Simulation summary

Compound  Space group  Functional  Computed largest eigenvalue gap in the neighborhood of the Fermi level [eV]  Computed gap between the highest occupied and lowest unoccupied levels [eV]
ordered Ge0.25Si0.75O2  C2, monoclinic  HSE06@PBE  6.578  6.578